Formula & System & Functional & Remark & SiF₂(OH) restoring force (t = 8.8 fs) [eV/Å] & SiF₂(OH) restoring force (t = 19.3 fs) [eV/Å] & SiF₂(OH) restoring force (t = 29.8 fs) [eV/Å] & SiF₂(OH) restoring force (t = 43.3 fs) [eV/Å] & SiF₂(OH) restoring force (t = 59.8 fs) [eV/Å] & SiF₂(OH) restoring force (t = 85.3 fs) [eV/Å] \\
\hline
HF-modified (4.1 nm⁻²) reconstructed a-SiO₂ surface with OH & recoil ejection of SiF2(OH) from the surface, kick along the outward normal to the group SiF2(OH) as a whole, which has 1 Si-O bond to the surface and whose Si lies 2.76 Å below the highest atom, 1.45 nm² cell at 0 K, one trajectory after a recoil of 15.33 eV & r2SCAN molecular dynamics & a learned potential made the glass & 5.82 & 5.83 & 5.32 & 4.92 & 4.19 & 2.37 \\